DFT results

amorphous form of In₂O₃, In atom (with a share of the trapped electrons; neighbours O at 2.12, 2.17, 2.20 and 2.26 Å; nearest metal In at 3.04 Å; 4.05 Å from the defect) at interstitial H (charge -1; as a hydroxyl; nearest metals In at 2.6 Å, In at 2.7 Å, In at 2.8 Å, In at 2.9 Å and In at 2.9 Å) by HSE06 on r2SCAN geometries (remark: such values missed their lab check, which had only other elements; a learned potential made the glass; it may ionize in a larger cell; metals trap two of the electrons, and in HSE06 such forms are almost never as stable as charge +1; includes a lasting rearrangement of the glass) -> C_Q(¹¹⁵In) 312 MHz, quadrupolar asymmetry parameter ηQ 0.33
face-centered cubic iridium, migration of the Co_Ir–V_Ir pair, path: the lowest for long-range travel by r2SCAN (remark: the same calculation in PBEsol missed its lab check) -> pressure derivative of the migration barrier, dE_m/dP 2.4 Å^3, minimum ∂Em/∂ε_biax over orientations, (111) plane, tensile strain positive -135 meV/%, highest slope of migration energy vs. tensile biaxial strain in the (111) plane among hop orientations -60 meV/%, min. dE_m/dε over orientations (uniaxial stress ∥ [100], tensile ε > 0) -138 meV/%, maximum strain derivative of the migration barrier over orientations, uniaxial stress along [100] (tensile strain positive) 32 meV/%
Cl-passivated 2×1 Si(100) surface with each dimer atom capped by a single Cl, one impact of a neutral 5 eV H atom, incident along the normal, on a line that passes 1.91 Å from Si 1.2 Å below the top and 0.14 Å from Si 2.5 Å below the top, slab at 0 K, at the moment of the greatest force on the projectile by r2SCAN molecular dynamics (remark: one trajectory, not a mean) -> force experienced by the projectile 26.8 eV/Å, projectile–Si nearest-neighbor distance 1.01 Å, depth of the projectile relative to the highest host atom (positive below, negative above) 1.46 Å, kinetic energy E_kin of the bombarding particle 0.06 eV
Hf in place of Nb at the 180° domain wall on (11-20) in R3c LiNbO3, the Y wall, charge -1, defect at (0, 0, 0) of the non-polar parent's rhombohedral cell, one defect per 82 Å² of wall by PBEsol on r2SCAN+rVV10 geometries (remark: not checked against measurements; uncorrected for its images' field, which can attract the wall) -> E_bind (defect–wall, positive when attractive) 0.073 eV, magnitude of ΔE between the domains on either side of the wall 0.002 eV
Zr at the Σ3 (111)[1-10] symmetric tilt grain boundary in bcc Mo, one solute atom per 0.69 nm² by PBEsol (remark: the same calculation in r2SCAN missed its lab check) -> lowest segregation energy, referenced to a substitutional site in bulk Mo (negative values favour segregation) -0.50 eV
an adlayer of atomic N on Si-terminated TaSi2(10-12), 1.53 nm² cell by optB88-vdW//rev-vdW-DF2 (remark: not checked against measurements; the surface itself rearranges; at best metastable in rev-vdW-DF2; lies above a mixture of thinner and denser layers in rev-vdW-DF2; may be far too high, as forms that rebuild the surface were set aside) -> integral formation energy per adsorbate at 11.1 nm⁻², referred to gaseous N₂ -0.94 eV, integral formation energy per adsorbate at 13.8 nm⁻², referred to gaseous N₂ -0.82 eV
gas-phase dissociative electron attachment e⁻ + SbCl2(OMe) → SbCl2 + OCH3⁻ by CCSD(T)//ωB97X-D3(BJ) (remark: not checked against measurements) -> thermochemical threshold at 0 K 1.68 eV
single gas-phase pair of neutral V and Zr atoms, lowest electronic state found, classical scattering by the repulsive part of the potential, by centre-of-mass energy by scalar-relativistic r2SCAN (remark: not checked against measurements) -> momentum transfer cross-section σmt at a collision energy of 100 eV 3.72 Å², momentum transfer cross-section σmt at a collision energy of 300 eV 2.39 Å², momentum transfer cross-section σmt at a collision energy of 1000 eV 1.32 Å², momentum transfer cross-section σmt at a collision energy of 3000 eV 0.660 Å²
amorphous oxide with a metal composition of In:Ga:Zn = 1:4:1, O atom (bonded to 3 Ga; 3.27 Å from the defect) at an O vacancy holding one H (charge -1; as H on metal; the missing O was bonded to 1 In and 2 Ga; nearest metals Ga at 1.7 Å, In at 1.8 Å, Ga at 2.3 Å, Ga at 3.2 Å and Ga at 3.3 Å) by r2SCAN (remark: not checked against measurements; a learned potential made the glass; metals trap two of the electrons, and in HSE06 such forms are almost never as stable as charge +1; without the cell's charged background, about 0.2 eV higher per unit of positive charge; with the core hole its sign may differ) -> initial-state O 1s binding energy relative to the average for oxygen in the defect-free film -0.63 eV, initial-state oxygen 1s core-electron binding energy minus that of the same atom without the defect 0.14 eV
amorphous Al2O3 with 7.2 OH per nm², carrying the product of MoF6 → MoF5* + F* (with one of the surface's O pulled off it and onto the Mo in the product's settled form, so that the unit has no bond to the surface), reaction MoOF5* + H2 → MoHF5(OH)*, 1.11 nm² cell, gas at 10 Pa by transition-state theory on HSE06-D3(BJ)//r2SCAN+rVV10 (remark: not checked against measurements; one patch of a glass that a learned potential made; the precursor's own reaction is doubtful; the product can fall back, so it assumes a further step that takes 1 s; the slab has a lower form; with estimated vibrations) -> base-10 logarithm of the per-site net rate in s⁻¹ at 150 °C, assuming no competing reactions -26.9, base-10 logarithm of the per-site net rate in s⁻¹ at 250 °C, assuming no competing reactions -24.0, base-10 logarithm of the per-site net rate in s⁻¹ at 350 °C, assuming no competing reactions -22.1, base-10 logarithm of the per-site net rate in s⁻¹ at 450 °C, assuming no competing reactions -20.6
a free-standing (101) film of 8 cation layers cut from polar orthorhombic (Pca21) ZrO2, polar axis c, with 3 NH3 taken up on each face per 37 Å² cell by one-shot HSE06 on r2SCAN+rVV10 orbitals and geometries (remark: not checked against measurements) -> parent-crystal ΔE vs. bulk monoclinic (P21/c) 62.4 meV per cation
single Ga atom on S-deficient freestanding monolayer 1H-MoS₂, one S atom removed from the top surface, where it lands from below by r2SCAN+rVV10 -> Bader effective charge of Ga, positive for electron loss 0.67 e, Hirshfeld atomic spin moment, Ga 0.00 Bohr magnetons, net magnetic moment (spin) 1 Bohr magnetons, shortest gallium–sulfur distance 2.62 Å, shortest gallium–molybdenum distance 3.36 Å
F at the symmetric Σ5 (310)[001] tilt GB in W (bcc), interstitial, 6.3 solute atoms per nm² by r2SCAN (remark: the solute changed the boundary's structure) -> min. F-W interatomic distance, d_min 2.23 Å, net atomic charge of the F solute from Bader analysis -0.83 e, Δδn (normal expansion, relative to clean GB) 0.38 Å
reaction NH₂* + O* → NH* + OH* on Al-terminated RuAl(100) by harmonic transition-state theory on r2SCAN+rVV10//rev-vdW-DF2 (remark: the same calculation in rev-vdW-DF2 missed its lab check on barriers) -> log10(k_rev/s⁻¹) at 300 °C, per site at unit coverages 12.9
amorphous oxide with a metal composition of In:Ga:Zn = 2:2:1, Ga atom (bonded to 4 O; 3.06 Å from the defect) at interstitial H (charge -1; as H on metal; nearest metals Ga at 1.7 Å, Zn at 1.8 Å, Zn at 2.7 Å, Ga at 3.0 Å and Ga at 3.1 Å) by HSE06 on r2SCAN geometries (remark: such values missed their lab check; a learned potential made the glass; usually not the lowest form at this charge; the sign means little, as η is near 1) -> gallium-71 quadrupolar coupling C_Q -19.2 MHz
underdense amorphous InGaZnO₄ of density 5.53 g/cm³, In atom (bonded to 4 O and 1 H; to 5 O without the defect; 1.86 Å from the defect) at interstitial H (charge -1; as H on metal; nearest metals Zn at 1.7 Å, In at 1.9 Å, Zn at 3.0 Å, Ga at 3.3 Å and Ga at 3.5 Å) by LAK on r2SCAN geometries (remark: such values missed their lab check, which had only other elements; a learned potential made the glass; usually not the lowest form at this charge) -> C_Q(¹¹⁵In) 145 MHz
the gas-phase dissociative electron attachment e⁻ + CNMe → CN + CH3⁻, parent molecule: methyl isocyanide by PBE0-D3(BJ)//ωB97X-D3(BJ) (remark: not checked against measurements) -> thermochemical threshold at 0 K 4.44 eV
oxygen vacancy in amorphous indium–zinc oxide (In:Zn atomic ratio 5:1) by HISS (remark: a learned potential made the glass; leaves out levels buried in the valence band; some of its traps are shallow in r2SCAN, and may ionise in a larger cell) -> SD over sites of the filled KS defect level, q = 0 0.48 eV
amorphous GeO2, reaction Ge-O + H2O → Ge-OH + H-O of one molecule with one Ge-O bond, at one 1.75 Å bond picked for a low transition state, with the attacked Ge bonded to 4 O, and the leaving O to 2 Ge at an angle of 126° to the bond, with the molecule beside it, before it reacts by r2SCAN+rVV10 (remark: a learned potential made the glass) -> partial charge of the attacked germanium from Bader analysis 2.57 e, atoms-in-molecules (AIM) net charge of the leaving oxygen -1.23 e, Bader effective charge of the O atom originating from the molecule -1.28 e, q_Bader(transferred H) 0.65 e
the gas-phase dissociation C2F5CN → CF2CF2CN + F, parent molecule: pentafluoropropionitrile by ωB97M-V//ωB97X-D3(BJ) (remark: not checked against measurements) -> BDE at 0 K 5.35 eV
bare anatase TiO2(101), ordered monolayer of the thiol C18H38S (R-SH → RS* + H*, R = octadecyl, H* on a surface anion) by rev-vdW-DF2 (remark: not checked against measurements; a small difference, which magnifies errors; at one density or more, protons moved, so the layer isn't quite the equation's product) -> grafting energy per additional molecule between grafting densities of 2.58 and 3.45 nm⁻² (negative = favourable) -2.1 eV
InF3(01-12), reaction In* + 3 F* + HCl(g) → In vacancy + InF2Cl(g) + HF(g) at a top In atom (originally bonded to 6 F), 1.17 nm² cell by rev-vdW-DF2//r2SCAN+rVV10 (remark: r2SCAN+rVV10 missed its lab check on which materials etch) -> ΔE_rxn per atom removed (overall reaction) 3.67 eV
TiCl₄ adsorbed on bare hexagonal La₂O₃(0001), coverage 0.83 per nm², intact by RPA+rSE@PBEsol//r2SCAN+rVV10 (remark: not checked against measurements) -> adsorption energy, defined as E(adsorbate/surface) − E(surface) − E(free adsorbate) -2.53 eV
removal of NH₂ from gaseous SnCl(NH₂) to leave SnCl by B2GP-PLYP-D3(BJ)//ωB97X-D3(BJ) (remark: not checked against measurements) -> BDE at 0 K 3.25 eV